Calculated properties

When Y4ZnSi3 (Pmm2) is calculated with r2SCAN, the elastic constant C44 is 56.6 GPa, the elastic constant C55 is 50.7 GPa and the elastic constant C66 is 88.4 GPa.
We ran r2SCAN on HfZr2NiIr2Ga3 (Amm2) and found that its elastic constant C11 is 179 GPa, its elastic constant C12 is 154 GPa, its elastic constant C13 is 149 GPa, its elastic constant C22 is 275 GPa, its elastic constant C23 is 110 GPa and its elastic constant C33 is 281 GPa.
We ran r2SCAN on SrAgAuZn2 (Imm2) and found that its elastic constant C44 is 21.9 GPa, its elastic constant C55 is 16.6 GPa and its elastic constant C66 is 16.7 GPa.
We ran r2SCAN on SiB3 (Imma) and found that its elastic constant C11 is 312 GPa, its elastic constant C12 is 53.2 GPa, its elastic constant C13 is 68.5 GPa, its elastic constant C22 is 395 GPa, its elastic constant C23 is 74.7 GPa and its elastic constant C33 is 381 GPa.